PtBe5 (space group F-43m) by HSE -> electronic part of the relative permittivity (ε_el) 18.1, real part of the refractive index 4.26, optical birefringence 0.000, optical reflectivity at photon energies below E_g 0.384, electronic polarizability volume 10.8 Å³ per formula unit
Ag4SiS4 (space group C2) by r²SCAN (remark: has imaginary modes) -> electronic part of the relative permittivity (ε_el) 7.36, real part of the refractive index 2.71, optical birefringence 0.319, optical reflectivity at photon energies below E_g 0.213, electronic polarizability volume 30.1 Å³ per formula unit, ω_LO,max 514 cm-1
barium iron nitride (BaFeN3) (space group Cmcm, orthorhombic) by HSE -> electronic part of the relative permittivity (ε_el) 8.08, real part of the refractive index 2.84, optical birefringence 1.002, optical reflectivity at photon energies below E_g 0.230, electronic polarizability volume 12.7 Å³ per formula unit
Ag2Ga2Se3S (space group C2) by HSE -> electronic part of the relative permittivity (ε_el) 6.63, real part of the refractive index 2.57, optical birefringence 0.056, optical reflectivity at photon energies below E_g 0.194, electronic polarizability volume 29.8 Å³ per formula unit